Computed values

Compound	System	Method	Remark	Result
dissociation of adsorbed CHCHCHCHCHCHCHCH into adsorbed CHCHCHCHCHCHCCH and H on Cu(111)	-	optB88-vdW//rev-vdW-DF2	not checked against measurements	surface reaction energy ΔE, each adsorbate in its own cell 0.61 eV
gaseous Si2HCl5	name: pentachlorodisilane	ωB97M-V//ωB97X-D3(BJ)	not checked against measurements	VDE of the anion 2.47 eV